Calculated properties

Within DFT (r2SCAN), Ti6PtGa (space group Pm-3, cubic) is found to have a Bader partial charge averaged over Ti sites of 0.76 e, a Bader partial charge averaged over Pt sites of -2.85 e and a Bader partial charge averaged over Ga sites of -1.73 e. Within DFT (r2SCAN), Rh5Ir4 (space group I4/mmm, tetragonal) is found to have a Bader partial charge averaged over Rh sites of 0.06 e and a Bader partial charge averaged over Ir sites of -0.07 e. Within r2SCAN+rVV10, LaCuTe2 (space group P21/c) is found to have a Bader partial charge averaged over La sites of 1.70 e, a Bader partial charge averaged over Cu sites of 0.18 e and a Bader partial charge averaged over Te sites of -0.94 e. LiTl2YCl6 (space group P21/c, monoclinic) was studied in r2SCAN+rVV10, where its Bader partial charge averaged over Li sites equals 0.92 e, its Bader partial charge averaged over Tl sites equals 0.78 e, its Bader partial charge averaged over Y sites equals 2.17 e and its Bader partial charge averaged over Cl sites equals -0.77 e. SrVSi2O6 (space group C2/c) was studied in r2SCAN+U, where its Bader partial charge averaged over Sr sites equals 1.65 e, its Bader partial charge averaged over V sites equals 1.56 e, its Bader partial charge averaged over Si sites equals 3.31 e and its Bader partial charge averaged over O sites equals -1.64 e. Ca10Si6F (space group I-42m, tetragonal) was studied in DFT (r2SCAN), where its Bader partial charge averaged over Ca sites equals 1.34 e, its Bader partial charge averaged over Si sites equals -2.09 e and its Bader partial charge averaged over F sites equals -0.91 e. Sc4CBr4Cl (space group C2/m, monoclinic) was studied in r2SCAN+rVV10, where its Bader partial charge averaged over Sc sites equals 1.59 e, its Bader partial charge averaged over C sites equals -2.50 e, its Bader partial charge averaged over Br sites equals -0.76 e and its Bader partial charge averaged over Cl sites equals -0.84 e. Within DFT (r2SCAN), Mg3HfCu8 (space group P3m1, trigonal) is found to have a Bader partial charge averaged over Mg sites of 1.57 e, a Bader partial charge averaged over Hf sites of 1.37 e and a Bader partial charge averaged over Cu sites of -0.76 e. Within DFT (r2SCAN), CuTiS2 (space group R3m, rhombohedral) is found to have a Bader partial charge averaged over Cu sites of 0.55 e, a Bader partial charge averaged over Ti sites of 1.62 e and a Bader partial charge averaged over S sites of -1.09 e. Ca3NiSn4 (space group Pmmn, orthorhombic) was studied in DFT (r2SCAN), where its Bader partial charge averaged over Ca sites equals 1.34 e, its Bader partial charge averaged over Ni sites equals -0.80 e and its Bader partial charge averaged over Sn sites equals -0.80 e. Zr4Fe2N (space group Fd-3m, cubic) was studied in DFT (r2SCAN), where its Bader partial charge averaged over Zr sites equals 1.17 e, its Bader partial charge averaged over Fe sites equals -1.37 e and its Bader partial charge averaged over N sites equals -1.92 e. ThHg2Cd (space group Fm-3m) was studied in DFT (r2SCAN), where its Bader partial charge averaged over Th sites equals 1.78 e, its Bader partial charge averaged over Hg sites equals -0.91 e and its Bader partial charge averaged over Cd sites equals 0.04 e. La2Pt3Zn4In (space group P-4m2, tetragonal) was studied in DFT (r2SCAN), where its Bader partial charge averaged over La sites equals 1.63 e, its Bader partial charge averaged over Pt sites equals -1.35 e, its Bader partial charge averaged over Zn sites equals 0.15 e and its Bader partial charge averaged over In sites equals 0.20 e. Within DFT (r2SCAN), Zn3Al4 (space group P6/mmm, hexagonal) is found to have a Bader partial charge averaged over Zn sites of -0.43 e and a Bader partial charge averaged over Al sites of 0.32 e. Ti4Bi2N (space group I4/mmm, tetragonal) was studied in DFT (r2SCAN), where its Bader partial charge averaged over Ti sites equals 1.18 e, its Bader partial charge averaged over Bi sites equals -1.37 e and its Bader partial charge averaged over N sites equals -1.98 e. Within DFT (r2SCAN), YbCoGa5 (space group P4/mmm, tetragonal) is found to have a Bader partial charge averaged over Yb sites of 1.26 e, a Bader partial charge averaged over Co sites of -0.58 e and a Bader partial charge averaged over Ga sites of -0.14 e.